DFT results

formula	symmetry	system	functional	remark	result
Ru2B3	P6_3/mmc	palladium at the ruthenium position, 25% Pd doping	DFT-LDA	-	DOS within ~0.4 eV of E_F 0.294 states/eV per atom
Mn2LaBaS5	P4/mmm	neutral antisite sulfur on the manganese sublattice, 36-atom cell, chemical potentials of the pure elements	DFT (PBEsol)	not the ground state; doubtful	energy of formation 0.47 eV
Al6CuNi2Rh3(0 0 1) slab	C2/m	6.2 Å thick film	HSE06 hybrid DFT	doubtful	vacuum work function 4.94 eV
AlNiCo2	P4/mmm	neutral antisite cobalt on the nickel sublattice, 32-atom host supercell	DFT-LDA	-	DOS within ~0.4 eV of E_F 1.328 states/eV per atom; spin polarization near E_F -51.58 %; total spin moment per cell 21.86 Bohr magnetons; maximum local spin moment 1.212 Bohr magnetons
AuPd4La2Sb3	P-4m2	neutral antimony-site vacancy (4-fold site), 30-atom host supercell	HSE06 hybrid DFT	-	DOS within ~0.4 eV of E_F 0.414 states/eV per atom
WRuO4	Cmmm	(100) surface, 10.2 Å film	DFT-LDA	-	DOS within ~0.2 eV of E_F 0.661 states/eV per atom
FeSO4	Pmn21	-	DFT (PBEsol)	not the ground state	total magnetic moment per atom 0.67 μ_B/atom
CaC2-type yttrium dicarbide	-	-	vdW-DF3-opt1	-	DOS within ~0.4 eV of E_F 0.261 states/eV per atom
Mo2WZrS8	P3m1	iron at the molybdenum position (site 2 of 2), 1/8 substitution	HSE06 hybrid DFT	doubtful: it includes the strain energy of another functional's geometry	substitution energy 3.57 eV
Zr2TaSe6	R-3	sheet, 1 layer	HSE06+D3(BJ)	doubtful: the average over energy may be far from the value at the Fermi level itself, and can even change the other way	DOS within ~0.2 eV of E_F 0.365 states/eV per atom
Y2C (diyttrium carbide)	-	(11-20) slab, about 7 Å thick, with lutetium in place of the outermost yttrium	r²SCAN+SOC	-	DOS within ~0.2 eV of E_F 0.694 states/eV per atom
In6La(1 0 1) slab	P4/nbm	7.8 Å thick film	MS-PBEl	doubtful	DOS within ~0.2 eV of E_F 0.429 states/eV per atom